Calculated properties

transition-state theory on r2SCAN+rVV10 predicts that tricarbonyl(cycloheptatriene)molybdenum adsorbed on a full inhibitor layer of (dimethylamino)trimethylsilane (bound by SiMe3(NMe2) + H* → SiC3H9* + C2H7N; 2.8 per nm²), less one molecule per cell, on amorphous SiO2 with 4.1 OH per nm² (1.45 nm² cell) (remark: not checked against measurements; one patch of a glass that a learned potential made; the slab has a lower form; with estimated vibrations) has a Arrhenius activation energy of molecular desorption (250 °C) of 0.64 eV, a log10 of the prefactor of molecular desorption in s⁻¹ (250 °C) of 17.9, a log10 of the rate constant of molecular desorption in s⁻¹ (150 °C) of 10.3, a log10 of the rate constant of molecular desorption in s⁻¹ (250 °C) of 11.7 and a log10 of the rate constant of molecular desorption in s⁻¹ (350 °C) of 12.7. transition-state theory on HSE06-D3(BJ)//r2SCAN+rVV10 gives HfCl4 adsorbed on a full inhibitor layer of acetic acid (bound by AcOH + NH2* → C2H3O2* + NH3; 4.3 per nm²) on amorphous Si3N4 with 4.3 NH2 and 4.3 NH per nm² (1.16 nm² cell) (remark: not checked against measurements; one patch of a glass that a learned potential made; the slab has a lower form; with estimated vibrations) a Arrhenius activation energy of molecular desorption (250 °C) of 1.85 eV, a log10 of the rate constant of molecular desorption in s⁻¹ (150 °C) of -4.0, a log10 of the rate constant of molecular desorption in s⁻¹ (250 °C) of 0.2 and a log10 of the rate constant of molecular desorption in s⁻¹ (350 °C) of 3.0. transition-state theory on optB88-vdW//r2SCAN+rVV10 gives dicobalt hexacarbonyl tert-butylacetylene adsorbed on clean Ru(0001) (supercell area of 1.01 nm²) (remark: not checked against measurements; the adsorbed molecule has a nearly broken bond) a Arrhenius activation energy of molecular desorption (250 °C) of 5.92 eV, a log10 of the rate constant of molecular desorption in s⁻¹ (150 °C) of -47.4, a log10 of the rate constant of molecular desorption in s⁻¹ (250 °C) of -33.9, a log10 of the rate constant of molecular desorption in s⁻¹ (350 °C) of -24.8 and a log10 of the rate constant of molecular desorption in s⁻¹ (450 °C) of -18.2. transition-state theory on optB88-vdW//r2SCAN+rVV10 gives triethylaluminium adsorbed on a full inhibitor layer of (dimethylamino)trimethylsilane (bound by SiMe3(NMe2) → SiC5H14N* + ½ H2; 2.0 per nm²), less one molecule per cell, on bare W(110) (1.48 nm² cell) (remark: not checked against measurements; with estimated vibrations) a Arrhenius activation energy of molecular desorption (250 °C) of 2.33 eV, a log10 of the rate constant of molecular desorption in s⁻¹ (150 °C) of -7.3, a log10 of the rate constant of molecular desorption in s⁻¹ (250 °C) of -2.0 and a log10 of the rate constant of molecular desorption in s⁻¹ (350 °C) of 1.6. transition-state theory on r2SCAN+rVV10 gives SiHCl3 adsorbed on amorphous Al2O3 surface bearing 7.2 OH groups per nm² (supercell area of 1.11 nm²) (remark: not checked against measurements; includes a surface proton's move; one patch of a glass that a learned potential made; the slab has a lower form) a Arrhenius activation energy of molecular desorption (250 °C) of 0.89 eV, a log10 of the prefactor of molecular desorption in s⁻¹ (250 °C) of 17.6, a log10 of the rate constant of molecular desorption in s⁻¹ (150 °C) of 7.0, a log10 of the rate constant of molecular desorption in s⁻¹ (250 °C) of 9.0, a log10 of the rate constant of molecular desorption in s⁻¹ (350 °C) of 10.4 and a log10 of the rate constant of molecular desorption in s⁻¹ (450 °C) of 11.4.